- WPt3 (I4/mmm): vdW-DF-cx N(E) within ~0.2 eV of E$_{F}$ 0.719 states/eV per atom, ⟨v$_{F}$⟩ 4.112 10⁵ m/s
- PbSnTe$_{2}$ (Pmma), biaxially strained by -0.5% in the (001) plane: PBEsol (remark: doubtful) N(E) within ~0.2 eV of E$_{F}$ 0.120 states/eV per atom
- NbMoO5 (I4mm): r2SCAN N(E) within ~0.2 eV of E$_{F}$ 0.282 states/eV per atom
- 1T-VTe2 (P-3m1), +3% uniaxial strain along [0001], other dimensions held: PBE+D3(BJ) N(E) within ~0.2 eV of E$_{F}$ 0.669 states/eV per atom, ⟨v$_{F}$⟩ 3.152 10⁵ m/s, spin polarization near the Fermi level 6.15 %, largest on-site spin moment 0.795 μ_B, E$_{strained}$ − E$_{unstrained}$ 2.580 meV/atom, uniaxial tensile stress (negative in compression) 1.220 GPa